Simulation summary

compound	symmetry	system	theory	result
LiZr₂Co₄Pd₂In₃	Immm	-	r2SCAN meta-GGA	volume per atom 16 Å³/atom
Mg₄ScPS₄	I4/m	-	r2SCAN meta-GGA	shear modulus G 57 GPa; Young's modulus E 139 GPa
Sc₆MnNi	Imm2	-	r2SCAN meta-GGA	volume per atom 21 Å³/atom
InCrMo₂O₆	R3	-	r2SCAN+U	bulk modulus B 203 GPa
Y₂Mn₂Te₅	C2/m	-	r2SCAN+rVV10	volume per atom 30 Å³/atom
SnVF₄	Pna2₁	-	r2SCAN+U+rVV10	formation energy -2.7 eV atom⁻¹
(211)-oriented BaV₄O₆ surface	P4/mmm	-	r2SCAN meta-GGA	surface formation energy 1.5 J/m2
Li₂Cr₂B₄O₉(OH)₃	Pc	-	r2SCAN+U	net magnetization 0.0 μ_B/atom
TlBiFe₄O₉	Pmc2₁	-	r2SCAN meta-GGA	calculated smallest valence-to-conduction band separation at the same k-point 0.82 eV
(100)-oriented Hf₃P₄ surface	I4̄3d	-	r2SCAN meta-GGA	surface formation energy 1.1 J/m2
NaRh₂NbO₆	R3̄	non-spin-polarized	r2SCAN meta-GGA	calculated smallest valence-to-conduction band separation at the same k-point 1.10 eV
SnTeO₄	I4/mcm	-	r2SCAN+rVV10	volume per atom 12 Å³/atom